First-principles data

single H trapped at an O vacancy in amorphous Ga–Zn–O with an Ga:Zn cation ratio of 5:1
functional: r2SCAN meta-GGA
remark: a learned potential made the glass; not checked against measurements
standard deviation over sites of the lowest single-hop barrier (charge +1, from H on metal to a hydroxyl): 0.26 eV
standard deviation over sites of the lowest single-hop barrier (charge +1, H moves among the metals): 0.53 eV

O vacancy that has trapped two H in amorphous In–Ga–Zn oxide of composition In:Ga:Zn = 1:3:6
functional: HISS
remark: a learned potential made the glass; not checked against measurements; a larger cell would probably lower r2SCAN's barrier at some sites
standard deviation over sites of the lowest single-hop barrier (charge 0, from two H on metals to H2): 0.53 eV